DFT results

compound  space group  case  functional  remark  result
nitrided SiO$_2$ film on the polar 4H-SiC surfaces  -  C atom (bonded to 4 Si at 1.81 to 1.98 Å; 2.8 Å from the defect's centre; 1.3 Å into the 4H-SiC from the interface at the Si face (0001) of 4H-SiC) at interstitial H (charge +1; 1.5 Å into the amorphous SiO2 from the interface at the Si face (0001) of 4H-SiC) in a stack  r2SCAN ΔSCF on HSE06 geometries  atoms' shifts narrowly missed their lab check; one small model of the interface; includes a wider rearrangement of the stack; atoms move off their sites  C 1s XPS chemical shift from the mean binding energy in the defect-free 4H-SiC interior 1.06 eV
MgO(100) (clean surface)  -  O atom (bonded to C; O-C 1.14 Å; one of 2 alike) of intact adsorbed Mo(CO)6, coverage 0.71 per nm²  PBEsol ΔSCF on r2SCAN+rVV10 geometries  its lab check passed, but had no case like this; a bond of the surface opens  O 1s core-level binding energy (CLBE, from the surface's pre-adsorption vacuum level, aligned to one measured peak) 537.96 eV; O 1s relative binding energy (substrate line set to zero) 3.92 eV
tetragonal SrTiO3  I4/mcm  Co on Ti's site, charge -1, spin 2, about C1 symmetry, nucleus: Co with 6 O at 1.85 to 2.03 Å, part of the defect and with the most spin  r2SCAN on HSE06 geometries  not checked against measurements; the ground state is unsure; some of the distortion may be the host's own  e²Qq/h (⁵⁹Co) 145 MHz
α-BeO  -  Gd-for-Be substitution  DFT-HSE06  -  shortest Gd–O separation, defect charge +1 2.05 Å; displacement of Gd from the lattice site in charge state +1 0.02 Å; shortest Gd–O separation, defect charge 0 2.10 Å; displacement of Gd from the lattice site in charge state 0 0.12 Å; shortest Gd–O separation, defect charge -1 2.07 Å; displacement of Gd from the lattice site in charge state -1 0.39 Å
an O vacancy near the interface of Al2O3 on As-terminated In0.5Ga0.5As(001)  -  5.2 Å into the amorphous Al2O3 from interface 2, the lower As-terminated (001) face of In0.5Ga0.5As against Al2O3, at a site bonded to 3 Al, Fermi level at the VBM of In0.5Ga0.5As, against O2 molecules  DFT-r2SCAN  one site in one model; not checked against measurements  defect formation energy E$_f$ for q = 0 6.44 eV
near-interface Ga vacancy, Si$_3$N$_4$ on the polar faces of Al$_{0.25}$Ga$_{0.75}$N  -  3.9 Å into the Al0.25Ga0.75N from interface 2, the N face, (000-1), of Al0.25Ga0.75N against Si3N4, at a site bonded to 4 N  DFT-HSE06  one site in one model; the defect moves or rebonds away from this site  net spin polarization N↑ − N↓ in charge state +4 1 μ_B; minimum N–N distance across the vacancy (q = +4) 1.26 Å; largest local magnetic moment by Hirshfeld analysis, on N, charge state +4 0.72 μ_B
polar o-phase of ZrO$_2$ (Pca2₁)  -  clamped to the polar phase's (011) plane at -3% biaxial strain, in its own lowest orientation  r2SCAN+rVV10  not checked against measurements  shortest pseudocubic lattice parameter 5.071 Å; middle pseudocubic lattice parameter 5.075 Å; pseudocubic long-axis length 5.113 Å
Si(100)-(2×1):H with one H bonded to each Si of every dimer  -  band of the Si-H stretch of SiH bonded to three Si (the higher in wavenumber of 2 such; 2 modes per cell) at the reacting site after the step Si-H* + Mo(NtBu)2(NMe2)2 → Si-Mo(NtBu)2(NMe2)* + HNMe2, 1.2 nm² cell  r2SCAN+rVV10  the product may have lower forms  minimum harmonic wavenumber among the band's modes 2185 1/cm; highest harmonic normal-mode frequency within the band 2190 1/cm
(101)-oriented alpha-cristobalite SiO$_2$ with 4.9 Q3 Si-OH surface sites per nm²  -  band of the bend of OH bonded to Al (mixed with the symmetric Al-O stretch of OH bonded to Al; skeletal bend at Al bonded to four O; the higher in wavenumber of 2 such; one mode per cell) at the reacting site before the step Al-O-H* + HfCl4 → Al-O-HfCl3* + HCl (earlier: AlMe3 monomer binds at O-H and loses Me as CH4, then H2O replaces the grafted group's Me with OH, releasing CH4 (twice)), 1.6 nm² cell  rev-vdW-DF2  such values missed their lab check in r2SCAN+rVV10; less sure, as it couples to atoms that were held  harmonic frequency ω 786 1/cm
the aqueous cleavage of the Si-Sb bond of SiH2(OH)-SbH2 (a cluster model of antimony-doped silicon) by F⁻ with NH4⁺  -  3 further explicit waters, etchant at 1 mol/L, its parts already together, associative path  ωB97M-V/SMD//B3LYP-D4  this method missed its lab check  Gibbs free energy of the reactant complex relative to the separated reactants at 25 °C 22.5 kJ/mol; relative Gibbs energy of intermediate 1 (adduct, 25 °C, separated reactants = 0) 18.8 kJ/mol; free energy of intermediate 2, with the bond cleaved and a new group on the centre, relative to the isolated reactants at 25 °C 3.5 kJ/mol; Gibbs free energy of TS3 (H transfer) relative to the separated reactants at 25 °C 22.8 kJ/mol; ΔG of the product complex vs. separated reactants (25 °C) -49.6 kJ/mol
amorphous In-Ga oxide (In:Ga = 3:1)  -  In atom (bonded to 5 O; 3.57 Å from the defect) at interstitial H (charge -1; as a hydroxyl; nearest metals Ga at 2.4 Å, In at 2.6 Å, In at 2.7 Å, In at 2.8 Å and In at 2.9 Å)  LAK on r2SCAN geometries  such values missed their lab check, which had only other elements; a learned potential made the glass; metals trap two of the electrons, and in HSE06 such forms are almost never as stable as charge +1; includes a lasting rearrangement of the glass  quadrupole coupling constant C_Q of ¹¹⁵In 312 MHz
A-La$_2$O$_3$  -  Sb-for-La substitution, charge -1, spin 1/2, about Cs symmetry  PBEsol on HSE06 geometries  this charge is never the stable one  summed spin population Σρ(La) 0.15 electrons; summed spin population Σρ(O) 0.43 electrons; summed spin population Σρ(Sb) 0.41 electrons
InAlP$_2$ (space group P-4m2) in which Mg replaces 6.25% of the Al atoms (6.8×10²⁰ cm⁻³)  -  ordered alloy, periodic array of neutral dopants, at the undoped r2SCAN lattice, no spin-orbit coupling  HSE06 on r2SCAN geometries  not checked against measurements  E$_{VBM}$ − E$_F$ 0.218 eV; Fermi level position below the conduction band minimum 2.458 eV
clean Mo(110)  -  band of the up-and-down vibration of H bonded to three Mo (mixed with the in-plane vibration of H bonded to three Mo; one mode per cell) at the reacting site before the step Br* + H* → HBr (earlier: HBr dissociates at a bond to H), 1.1 nm² cell  rev-vdW-DF2  not checked against measurements  IR intensity per cell from the dynamic dipole normal to the surface 0.4 km/mol
reaction Rh(EtCp)(cod)* + O* → Rh(cod)* + cyclo[C(CH2CH3)CH(O)CHCHCH]* on Rh(100)  -  cod: 1,5-cyclooctadiene  RPBE//rev-vdW-DF2  an adsorbed state has a lower form, perhaps behind a barrier; only an estimate, as no saddle converged  transition-state energy relative to the separately adsorbed reactants 0.52 eV
CW$_2$  P$\bar{3}$1m, no. 162  vacancy-mediated migration of Sc, on W's site, paired with a vacancy of W, rich limits set by the pure elements or spontaneous vacancies, ignoring other compounds  optB86b-vdW on r2SCAN geometries  the same calculation in r2SCAN missed its lab check; diffusion in real samples may be far faster  activation energy of diffusion with equilibrium vacancies, W-rich 4.74 eV; activation energy of diffusion with equilibrium vacancies, C-rich 4.66 eV